clean Al(111), ordered monolayer of the thiol C11H24OS (R-SH → RS* + ½ H2, R = 11-hydroxyundecyl), surface density 4.84 molecules per nm², 1 in each cell; r2SCAN+rVV10 on rev-vdW-DF2 geometries (remark: this kind of calculation missed its lab check; such changes were mostly too negative; a thicker slab binds a little more weakly); ΔΦ: -0.82 eV